First-principles data

Compound & Space group & Case & Method & Remark & Ionisation energy [eV] \\
\hline
TiRhAs(110) surface & F$\bar{4}$3m & 8.2-Å-thick slab & GGA-PBEsol & - & 4.22 \\
KAg$_2$VO$_4$(100) surface & I$\bar{4}$2m & 14.5-Å-thick slab & GGA-PBEsol & - & 5.10 \\
stannite CuZn$_2$InS$_4$(100) surface & - & 10.8-Å-thick slab & r²SCAN & - & 5.24 \\
MgCd5Te6 & Cm & (010) surface, 20.6 Å film & GGA-PBEsol & - & 5.38 \\
In3AsS3 & Cm & (010) surface, 10.1 Å film & GGA-PBEsol & - & 5.64 \\
ordered In$_{0.5}$Ga$_{0.5}$S(010) surface & P2$_1$/m & 9.2-Å-thick slab & HISS & - & 5.30 \\
ordered In$_{0.2}$Ga$_{0.6}$Al$_{0.2}$Sb(010) surface & Cm & 8.8-Å-thick slab & HISS+SOC & - & 5.12 \\
ordered LiBa$_{0.5}$Sr$_{0.5}$Sb(11$\bar{2}$0) surface & P$\bar{3}$m1 & 9.7-Å-thick slab & HSE & - & 3.64 \\
ordered SnS$_{1.2}$Se$_{0.8}$ & - & 2D form & EV93 & - & 5.95 \\
CsHgInCl$_6$(11$\bar{2}$0) surface & P312 & 6.8-Å-thick slab & GGA-PBEsol & - & 7.49 \\
CsNiBr3 & P63/mmc & (11-20) surface, 7.4 Å film & HSE & - & 6.69 \\
Cu$_2$HfS$_2$Se(100) surface & C2/m & 9.2-Å-thick slab & r²SCAN & - & 4.90 \\
LiMgCl$_2$Br(100) surface & P2$_1$/m & 12.5-Å-thick slab & r²SCAN & - & 7.60 \\
WMo$_2$Se$_6$ & Cm & 2D form, 1-layer & HSE06@PBE & - & 5.36 \\
Si2CGe & Fmm2 & (100) surface, 7.0 Å film & r²SCAN & - & 5.12 \\
GeO & Imm2 & 2D form, 1-layer & MVS & - & 6.40 \\
CuBO2 & I-42d & (110) surface, 9.1 Å film & r²SCAN & - & 5.00 \\
Sb2SSeTe & - & neutral S vacancy (site 1 of 2) in a sheet, 20-atom cell & r²SCAN & - & 4.44 \\
KHS(11$\bar{2}$0) surface & R3m & 12.3-Å-thick slab & r²SCAN & - & 5.02 \\
GaF$_3$ & - & slab cut parallel to the (10$\bar{1}$0) plane, ≈7 Å thick, F → Br substitution at the outermost F sites & TPSS & - & 7.99 \\
scheelite-type ScVO$_4$(001) surface & I4$_1$/a & 5.3-Å-thick slab & LDA & - & 8.19 \\
MgPb$_2$S$_2$Se(11$\bar{2}$0) surface & P3m1 & 4.1-Å-thick slab & WC & - & 5.19 \\
cubic MgO$_2$(110) surface & - & 3.4-Å-thick slab & HISS & - & 7.83 \\
SrIrCoO$_6$(11$\bar{2}$0) surface & P312 & 10.1-Å-thick slab & HSE & doubtful & 7.00 \\